Computed values

| crystal | system | functional | remark | harmonic band position averaged over modes with intensities as weights [cm-1] | harmonic frequency of the deuterated isotopologue (D replacing H) [cm-1] |
|---|---|---|---|---|---|
| α-cristobalite SiO₂(101) surface with 4.9 single silanol groups per nm² | band of the Si-O stretch of O bonded to Ru and Si (mixed with the bend of CH bonded to two C and Ru; C-C stretch of CH bonded to two C and Ru; 2 modes per cell) at the reacting site before the step O-Ru(C5H5)* + H2O → O-Ru(OH)* + CpH (earlier: RuCp2 binds at O-H and loses Cp as CpH), cell area 1.6 nm² | r²SCAN+rVV10 | such values missed their lab check in r2SCAN+rVV10 | 1012 | 910 |